DFT results

Crystal & Symmetry & Method & Density of states at the Fermi energy [per eV per atom] \\
\hline
La$_2$Pd$_3$AuSb$_4$ & P-4m2, #115 & r2SCAN & 0.32 \\